## orthorhombic MgGa$_{4}$Se$_{7}$ [Imm2, orthorhombic]
DFT (r2SCAN) results
calculated band gap: 0.93 eV

## Pr4As3 [I-43d], (110) surface
r2SCAN+rVV10 results
surface energy: 1.19 J/m2

## orthorhombic Na$_{2}$N [Imm2, orthorhombic]
rev-vdW-DF2 results
formation energy: -0.03 eV/atom

## TaW12ReS28 [Pm]
HSE06+D3 results
net magnetic moment: 0.00 μB/atom

## orthorhombic Ag$_{2}$MgGeTe$_{4}$ [Pmn2$_{1}$, orthorhombic]
DFT (r2SCAN) results
net magnetic moment: 0.00 μB/atom

## ZnInF3 [P63/mmc], (10-11) surface
DFT (r2SCAN) results
surface energy: 0.29 J/m2

## hexagonal In$_{2}$Ga$_{4}$O$_{9}$ [P6$_{3}$/mcm, hexagonal], temperature: 300
DFT (r2SCAN) results
lattice thermal conductivity in its best direction at 300 K by the Boltzmann equation in r2SCAN: 10.95 W/(m K)
mean lattice thermal conductivity with one isotope of each element at 300 K by the Boltzmann equation in r2SCAN: 11.07 W/(m K)
share of the heat-carrying phonons' scattering that is by four-phonon collisions at 300 K by the Boltzmann equation in r2SCAN: 3.5 %
free path beyond which half of the heat is carried at 300 K by the Boltzmann equation in r2SCAN: 64.4 nm
lattice thermal conductivity along a at 300 K by the Boltzmann equation in r2SCAN: 10.95 W/(m K)
lattice thermal conductivity along b at 300 K by the Boltzmann equation in r2SCAN: 10.95 W/(m K)

## chalcopyrite AgAlS$_{2}$
r2SCAN+rVV10 results
net magnetic moment: 0.00 μB/atom

## Ca2HgAs2 [Cmc21]
DFT (r2SCAN) results
shear modulus: 28 GPa
Young's modulus: 69 GPa

## W2Se7 [P3], (0001) surface
r2SCAN+rVV10 results
remark: perhaps lowered by a distortion
surface energy: 0.16 J/m2

## wurtzite HgSe, spin-restricted
HSE06+D3 results
formation energy: -0.27 eV/atom
experiment: HgSe (α, F-43m): formation enthalpy -0.295 eV/atom (298.15 K, evaluated from vapour pressure, emf and solubility data)

## triclinic Cu$_{2}$CdP$_{8}$ [P1, triclinic]
r2SCAN+rVV10 results
volume: 18.3 Å³/atom

## CsCuZnTiSe4 [Ama2]
HSEsol, of the electrons alone, at long wavelengths results
birefringence: 0.215
refractive index: 2.211

## orthorhombic TlCl$_{3}$ [Fddd, orthorhombic]
DFT (r2SCAN) results
net magnetic moment: 0.00 μB/atom

## trigonal CaMg$_{2}$Bi$_{2}$ [P-3m1, trigonal]
hybrid DFT (HSE06) results
calculated band gap: 1.06 eV

## Al2O3 [Cmc21]
r2SCAN, of the electrons alone, at long wavelengths results
birefringence: 0.023
refractive index: 1.563
experiment: Al2O3 (corundum, R-3c): size of the birefringence 0.008 (single crystal, visible); Al2O3 (sapphire, R-3c): refractive index 1.76 (visible)

## trigonal HfMoTe$_{2}$SeS [P-3m1, trigonal]
rev-vdW-DF2 results
formation energy: -0.86 eV/atom

## Hf2TiIr3BiSb2 [I-4m2]
r2SCAN with the gap of HSE06, with independent particles results
film's extinction coefficient k at 365 nm: 2.30
film's refractive index n at 365 nm: 4.14

## orthorhombic Rb$_{2}$CN$_{2}$ [Immm, orthorhombic]
r2SCAN+rVV10 results
volume: 23.7 Å³/atom

## LiCdInP2 [P-4m2]
hybrid DFT (HSE06) results
density-of-states mass of the holes in HSE06: 0.58 mₑ
density-of-states mass of the electrons in HSE06: 0.10 mₑ
complexity factor of the holes in HSE06: 1.7
hole mass in HSE06, in the lightest direction: 0.37 mₑ
hole mass in HSE06, in the heaviest direction: 0.48 mₑ
least vertical distance from the holes' band to the next, near its edge, in HSE06: 0.04 eV

## trigonal CuPS [P3$_{1}$, trigonal]
r2SCAN+rVV10 results
volume: 17.0 Å³/atom

## tetragonal MgSb$_{2}$ [I4$_{1}$22, tetragonal], temperature: 300, bands: hse06, carriers: electrons, doping: 19
r2SCAN's bands fitted to HSE06's (with spin-orbit coupling) results
band gap of the bands used, in HSE06 with spin-orbit coupling: 1.27 eV

## Cu4Sn [R-3m]
vdW-DF-cx results
net magnetic moment: 0.00 μB/atom

## tetragonal AuHgCd [I4mm, tetragonal]
r2SCAN+rVV10 results
density: 14.17 g/cm³
cohesive energy: 2.03 eV/atom
states at Fermi level: 0.285 per eV per atom

## monoclinic HgCd$_{3}$GeTe$_{6}$ [C2, monoclinic]
DFT (r2SCAN) results
lattice thermal conductivity in its best direction at 300 K by the Boltzmann equation in r2SCAN: 1.21 W/(m K)

## hexagonal Re$_{3}$Os$_{4}$Pt [P-6m2, hexagonal]
DFT (r2SCAN) results
net magnetic moment: 0.00 μB/atom

## cubic Hf$_{3}$Si [Pm-3n, cubic]
DFT (r2SCAN) results
density: 12.07 g/cm³
energy above competing phases: 352 meV/atom
cohesive energy: 6.18 eV/atom
states at Fermi level: 1.09 per eV per atom

## rhombohedral Pt$_{4}$Ge$_{3}$As$_{2}$Te$_{3}$ [R3, rhombohedral]
r2SCAN+rVV10 results
density: 10.63 g/cm³
energy above competing phases: 39 meV/atom
cohesive energy: 4.68 eV/atom

## rhombohedral Ca$_{2}$Y$_{3}$N$_{4}$ [R-3m, rhombohedral], spin-orbit: if heavy
phonons alone in r2SCAN, at 300 K results
phonon-limited resistivity at 300 K in r2SCAN, with any correction for spin-orbit coupling: 12.53 μΩ cm
mean free path of electrons at 300 K in r2SCAN, with any correction for spin-orbit coupling: 59.9 nm

## rhombohedral MgPdO$_{3}$ [R3c, rhombohedral], (01-12) surface plane
r2SCAN+rVV10 results
remark: may be polar
surface energy: 1.72 J/m2

## (OF2)(PF5) [Amm2]
r2SCAN+rVV10 results
volume: 14.6 Å³/atom

## tetragonal Mg$_{2}$AlAsN$_{4}$ [I-4, tetragonal]
r2SCAN+rVV10 results
bulk modulus: 163 GPa